DFT results

Compound & Space group & System & Theory & Conduction-band effective mass [m_e] \\
\hline
ruthenium tetraoxide (RuO$_4$) & C2/c, monoclinic & - & r2SCAN+rVV10 & 2.35 \\
SnCs$_2$Cl$_5$Br & I4mm, tetragonal & on the lattice of Cs2GeCl5Br & GGA-PBEsol & 0.46 \\
PbMg$_2$O$_4$ & C2/m, monoclinic & - & TPSS & 0.24 \\
GaAl$_2$YN$_4$ & Cmmm, orthorhombic & - & mTASK & 0.41 \\